Compound & Method & Electron barrier [eV] \\
\hline
Rh(111) on LaScO3(010) (orthorhombic perovskite structure) & r²SCAN+rVV10 with HSE06 band edges & 3.25 \\